Calculations on FrKTiCl6 (space group F-43m) with PBEsol yield a lowest optical phonon at the zone centre (negative if imaginary) of 24.98 cm⁻¹, a mean electronic relative permittivity of 3.364, a long-wavelength refractive index (mean over directions) of 1.834 and a birefringence (extraordinary less ordinary index) of 0.000.

With revPBE0, we obtain for Sn4SSeTe2 (space group R3m) (+3.6% biaxial strain in the (11-20) plane) a volume of 32.0 Å³/atom.

With PBEsol, we obtain for AgInCl3Br (space group P1) an elastic Debye temperature of 84.62 K.

Calculations on Sc9Hf2Zr (space group Immm) (-0.75% uniaxial strain along [010]) with PBEsol yield a volume of 22.6 Å³/atom.